Calculated properties

Formula & Space group & System & Functional & Result \\
\hline
Al$_{2}$Cu$_{3}$Ni$_{3}$ & P$\bar{4}$m2 & Cu$_{Ni}^{×}$ center (site 1 of 3), 32-atom cell & DFT-PBEsol & mean radial shift ⟨Δr⟩ of the defect's first neighbours (negative if inward) 0.013 Å; maximum displacement of a host atom from its unrelaxed position 0.042 Å \\
LuYLa$_{6}$O$_{12}$ & R$\bar{3}$ & - & DFT-PBE & mean atomic volume 17 Å3/atom \\
SrCa2Cu3O6 & P2/m & F substituting for O (site 1 of 2), 1 in 12 & PBE+D3 & DOS within ~0.4 eV of E$_{F}$ 0.182 states/eV per atom \\
Bi$_{2}$MnTe$_{4}$ & R$\bar{3}$m & nanosheet, 1 layer & CHGNet 0.3.0+D3(BJ) (machine-learned potential) & cleavage energy 0.3 J m-2 \\